DFT results

Within PBEsol+D3(BJ), the (110) surface of Ba2ZnIn [Fm-3m] (14.5 Å film) is found to have an average DOS within approximately ±0.2 eV of the Fermi level of 0.932 states/eV per atom.

Within HSE06 hybrid DFT, TaV$_5$W$_4$ [P4/mmm, #123] is found to have an average DOS within approximately ±0.2 eV of the Fermi level of 0.836 states/eV per atom.

Within DFT (PBEsol), a Pd$_2$AuIn$_2$(100) slab [P4/mbm, #127] (11.1 Å film) is found to have an average DOS within approximately ±0.2 eV of the Fermi level of 0.373 states/eV per atom.

Within DFT-LDA, a TaW$_2$Mo$_2$(0001) slab [R-3m, #166] (13.7 Å film) is found to have an average DOS within approximately ±0.2 eV of the Fermi level of 0.775 states/eV per atom.

Within r2SCAN meta-GGA, a Ti$_5$Mn$_4$Co(110) slab [P4/mmm, #123] (4.2 Å film) (remark: doubtful) is found to have an average DOS within approximately ±0.2 eV of the Fermi level of 0.826 states/eV per atom, a spin polarisation of the electronic states near the Fermi level of -53.52 % and a maximum site-projected spin moment of 3.332 μB.

a SrLaPt$_2$P$_2$(11-20) slab [P-3m1, #164] (8.3 Å film) was studied in r2SCAN meta-GGA, where its average DOS within approximately ±0.2 eV of the Fermi level equals 0.584 states/eV per atom.

Within DFT (PBEsol), a (110) thin film of Sc$_2$PdCu$_2$ (about 12 Å thick (on the ordered crystal's own axes), with Ag for the outermost Cu) is found to have an average DOS within approximately ±0.2 eV of the Fermi level of 0.604 states/eV per atom.

Within rVV10, TiHfTaSe6 [Cm] is found to have an average DOS within approximately ±0.2 eV of the Fermi level of 0.445 states/eV per atom.